r2SCAN gives Al2Co3 [R-3m] a formation energy per atom of -0.35 eV/atom.

LDA predicts that Sn$_3$Te$_4$ [C2/m] (remark: doubtful: it includes the strain energy of another functional's geometry) has a formation energy per atom of -0.24 eV/atom.